Computed values

Crystal, System, Method, Remark, Result
a Ga dangling bond (backed by three N) with Si in place of the Ga near the interface of Si3N4 on the polar faces of GaN, "0.6 Å into the GaN from interface 1, the Ga face, (0001), of GaN against Si3N4", HSE06 hybrid DFT, one site in one model; this method missed its lab check, transition level above valence band of GaN (+2/+1) 1.67 eV; transition level above valence band of GaN (+1/0) 2.28 eV
H-decorated V_O near the interface between SiO2 and the polar GaN surfaces, "SiO2/GaN interface #2 (N-polar, (000-1)), 1.4 Å on the amorphous SiO2 side", HSE06 hybrid DFT, one site in one model; one charge is only metastable; the passivant doesn't stay bonded at the defect; this method missed its lab check, transition level above valence band of GaN (+1/0) 4.33 eV
an Al vacancy near the interface of pseudomorphic Al0.25Ga0.75N on GaN(0001), "1.6 Å into the Al0.25Ga0.75N from interface 1, the Ga face, (0001), of GaN against Al0.25Ga0.75N, at a site bonded to 4 N", r2SCAN meta-GGA, one site in one model; one charge is only metastable; the defect moves or rebonds away from this site; a broken-symmetry spin state; the same calculation in HSE06 missed its lab check, transition level above valence band of GaN (+2/+1) -0.01 eV
Ga vacancy near the GaN(0001)/Al2SiO5 interface, "3.5 Å from the Al2SiO5/Ga-face GaN(0001) interface (interface 1), on the GaN side", r2SCAN meta-GGA, one site in one model; a metastable level in HSE06; the defect moves or rebonds away from this site; includes a wider rearrangement of the stack; the same calculation in HSE06 missed its lab check, transition level above valence band of GaN (+2/+1) 1.71 eV
(V_O + 2H) defect near the interface of Al2O3 with the GaN(0001) substrate, "Al2O3/GaN interface #1 (Ga-polar, (0001)), 2.7 Å on the amorphous Al2O3 side", HSE06 hybrid DFT, one site in one model; a metastable level; the passivant doesn't stay bonded at the defect; the defect moves or rebonds away from this site; this method missed its lab check, transition level above valence band of GaN (+3/+2) 0.17 eV